{"compound": "ordered CdS₀.₅Se₀.₅", "space_group": "No. 6", "method": "HSE06@PBE", "calculated band gap [eV]": 1.6}
{"compound": "ordered Ge₀.₈₇₅Sn₀.₁₂₅", "space_group": "No. 156", "method": "GFN1-xTB (tight binding)", "lowest optical phonon at the zone centre (negative if imaginary) [cm⁻¹]": 32.08}
{"compound": "indium gallium arsenide (In₂GaAs₃)", "space_group": "No. 119", "system": "(001) biaxial strain, ε_∥ = +2.4%, ε_⊥ = 0", "method": "DFT (PBEsol)", "lowest optical phonon at the zone centre (negative if imaginary) [cm⁻¹]": 51.17}
{"compound": "hafnium vanadium nitride (HfVN₂)", "space_group": "No. 164", "method": "revPBE", "calculated band gap [eV]": 0.0}